Computed values

transition-state theory on HSE06-D3(BJ)//r2SCAN+rVV10 predicts that the reaction O-H* + AlMe3 → O-AlMe2* + CH4 (AlMe3 = trimethylaluminium) at a full inhibitor layer of acetic acid (bound by AcOH + OH* → C2H3O2* + H2O; 3.4 per nm²), less one molecule per cell, on amorphous SiO2 with 4.1 OH per nm² (1.45 nm² cell, gas at 10 Pa) (remark: not checked against measurements; one patch of a glass that a learned potential made; the slab has a lower form; with estimated vibrations) has a log10 of the net rate per site in s⁻¹ at 150 °C, ignoring competing reactions of 4.1, a log10 of the net rate per site in s⁻¹ at 250 °C, ignoring competing reactions of 3.3 and a log10 of the net rate per site in s⁻¹ at 350 °C, ignoring competing reactions of 2.6.
LAK gives Cu3SbSe4 (space group I-42m) (r2SCAN structure) a ballistic conductance per unit area across the (001) plane of 0.0892 ×10¹⁵ S/m², a ballistic conductance per unit area across the (100) plane of 0.112 ×10¹⁵ S/m², a ballistic conductance per unit area across the (110) plane of 0.114 ×10¹⁵ S/m², a ballistic conductance per unit area across the (101) plane of 0.108 ×10¹⁵ S/m² and a ballistic conductance per unit area across the (111) plane of 0.111 ×10¹⁵ S/m².